DFT results

Task: estimate the DFT-PBE result for Ge3Si5 (space group Pm) (uniaxially strained by -2.4% along [100], zero transverse strain).
Answer: average nearest-neighbor distance 2.373 Å, minimum first-shell coordination distance d_min of Ge 2.371 Å and first-shell Ge bond distance (max.) 2.475 Å

Q: What does rigid-ion Morse (force field) give for Zr2SrBaO6 (space group Fm-3m) (under biaxial strain of -0.8% in the (001) plane)?
A: The strain energy Es is 2.613 meV atom⁻¹ and the mean biaxial stress (tension positive) is -3.665 GPa.

Task: estimate the DFT-PBEsol result for Pb2SeTe (space group C2/m) (ordered C2/m structure).
Answer: unit cell dimension a 23.05 Å, lattice parameter b 4.438 Å, lattice parameter c 7.672 Å, crystal density 8.356 g/cm^3, average nearest-neighbor distance 3.107 Å and β (conventional cell) 109.3 °

Q: What does PBE+D3(BJ) give for BAl3As3Sb (space group Ima2)?
A: The average volume per atom is 21.8 Å³ per atom.

Q: What does DFT-PBE give for Ba2TiTaO6 (space group P4/mmm) (-1.5% biaxial strain in the (001) plane)?
A: The average volume per atom is 13.3 Å³ per atom.

Q: What does DFT-PBE give for HgZnSeTe (space group Pmm2) ((100) plane strained biaxially by +1%, remaining dimensions unchanged) (remark: without LO-TO splitting)?
A: The highest optical phonon frequency at Γ is 164 cm-1.

Q: What does DFT-PBE give for VRb2PAs (space group Immm) (remark: doubtful: it includes the strain energy of another functional's geometry)?
A: The formation enthalpy is -0.11 eV per atom.

Task: estimate the PBE0 result for zinc-blende GaAs (space group F-43m).
Answer: calculated lowest direct bandgap 1.943 eV
Measurements on it find a band gap of 1.43 eV (bulk).